Computed values

the gas-phase dissociative electron attachment e⁻ + AcOEt → OEt + CH3CO⁻ (parent molecule: ethyl acetate) was studied in B2GP-PLYP-D3(BJ)//ωB97X-D3(BJ) (remark: not checked against measurements; a structure keeps a stray imaginary mode), where its 0 K thermochemical threshold energy equals 3.86 eV.
the gas-phase electron–MnH(CO)2 collision process yielding the Mn(CO)2⁺ fragment ion, a neutral H atom and 2 free electrons was studied in ωB97M-V//ωB97X-D3(BJ) (remark: not checked against measurements; a ground state's spin is unsure), where its 0 K thermochemical threshold energy equals 8.90 eV.